Calculated properties

When an O atom (bonded to 2 In and 1 Ga; 3.85 Å from the defect) at interstitial H (charge -1; as a hydroxyl; nearest metals Ga at 2.5 Å, Ga at 2.7 Å, In at 2.8 Å, Ga at 3.2 Å and Zn at 3.2 Å) in a-InGaZnO4 is calculated with LAK on r2SCAN geometries (remark: such values missed their lab check; a learned potential made the glass; it may ionize in a larger cell; metals trap two of the electrons, and in HSE06 such forms are almost never as stable as charge +1; includes a lasting rearrangement of the glass), the ¹⁷O C_Q is 4.07 MHz.